DFT results

| Crystal | Symmetry | Case | Theory | Result |
|---|---|---|---|---|
| wurtzite BeTe | P63mc | carriers: electrons | PBEsol, with HSE06's band energies | electron mobility along the highest-mobility axis (full matrix elements) 280 cm²/(V s); μe ⊥ c (tetragonal, trigonal or hexagonal) 280 cm²/(V s); c-axis electron mobility (tetragonal, trigonal or hexagonal) 80 cm²/(V s); μ(m*_DOS/m0)^(3/2) for electrons 340 cm²/(V s); electron momentum relaxation time 44 fs; magnitude of the thermoelectric power α for electron doping of 10¹⁸ cm⁻³ within that model 480 μV K⁻¹ |
| tetragonal AgI | - | carriers: both | PBEsol, with HSE06's band energies | electron mobility along the highest-mobility axis (full matrix elements) 150 cm²/(V s); μe ⊥ c (tetragonal, trigonal or hexagonal) 120 cm²/(V s); c-axis electron mobility (tetragonal, trigonal or hexagonal) 150 cm²/(V s); μ(m*_DOS/m0)^(3/2) for electrons 15 cm²/(V s); electron momentum relaxation time 18 fs; magnitude of the thermoelectric power α for electron doping of 10¹⁸ cm⁻³ within that model 320 μV K⁻¹ |
| K2PtH4 | P4/mmm, tetragonal | carriers: electrons | PBEsol, with HSE06's band energies | electron mobility along the highest-mobility axis (full matrix elements) 110 cm²/(V s); μe ⊥ c (tetragonal, trigonal or hexagonal) 31 cm²/(V s); c-axis electron mobility (tetragonal, trigonal or hexagonal) 110 cm²/(V s); μ(m*_DOS/m0)^(3/2) for electrons 15 cm²/(V s); electron momentum relaxation time 10 fs; magnitude of the thermoelectric power α for electron doping of 10¹⁸ cm⁻³ within that model 380 μV K⁻¹ |
| PdO2 | Fd-3m, cubic | carriers: electrons | PBEsol, with HSE06's band energies | electron mobility along the highest-mobility axis (full matrix elements) 65 cm²/(V s); μ(m*_DOS/m0)^(3/2) for electrons 420 cm²/(V s); electron momentum relaxation time 41 fs; magnitude of the thermoelectric power α for electron doping of 10¹⁸ cm⁻³ within that model 580 μV K⁻¹; acoustic phonon contribution to electron resistivity (to the nearest 5%) 10 %; electron density-of-states effective mass (HSE06) 3.46 m_0 |
| CaGa2O4 | Fd-3m, cubic | carriers: electrons | PBEsol, with HSE06's band energies | electron mobility along the highest-mobility axis (full matrix elements) 240 cm²/(V s); μ(m*_DOS/m0)^(3/2) for electrons 43 cm²/(V s); electron momentum relaxation time 45 fs; magnitude of the thermoelectric power α for electron doping of 10¹⁸ cm⁻³ within that model 290 μV K⁻¹; acoustic phonon contribution to electron resistivity (to the nearest 5%) 0.00 %; electron density-of-states effective mass (HSE06) 0.32 m_0 |
| Ba2CuBi | Fm-3m | carriers: electrons | PBEsol, with HSE06's band energies | electron mobility along the highest-mobility axis (full matrix elements) 680 cm²/(V s); μ(m*_DOS/m0)^(3/2) for electrons 610 cm²/(V s); electron momentum relaxation time 66 fs; magnitude of the thermoelectric power α for electron doping of 10¹⁸ cm⁻³ within that model 460 μV K⁻¹; acoustic phonon contribution to electron resistivity (to the nearest 5%) 0.00 %; electron density-of-states effective mass (HSE06) 0.94 m_0 |
| Zn4SiO6 | P3, trigonal | carriers: electrons | PBEsol, with HSE06's band energies | electron mobility along the highest-mobility axis (full matrix elements) 94 cm²/(V s); μe ⊥ c (tetragonal, trigonal or hexagonal) 94 cm²/(V s); μn (∥ c) 85 cm²/(V s); μ(m*_DOS/m0)^(3/2) for electrons 19 cm²/(V s); electron momentum relaxation time 18 fs; magnitude of the thermoelectric power α for electron doping of 10¹⁸ cm⁻³ within that model 320 μV K⁻¹ |
| TiO2-II | Pbcn | carriers: both | PBEsol, with HSE06's band energies | electron mobility along the highest-mobility axis (full matrix elements) 10 cm²/(V s); μ(m*_DOS/m0)^(3/2) for electrons 100 cm²/(V s); electron momentum relaxation time 12 fs; magnitude of the thermoelectric power α for electron doping of 10¹⁸ cm⁻³ within that model 690 μV K⁻¹; electron density-of-states effective mass (HSE06) 5.51 m_0; hole density-of-states effective mass (HSE06 bands) 2.13 m_0 |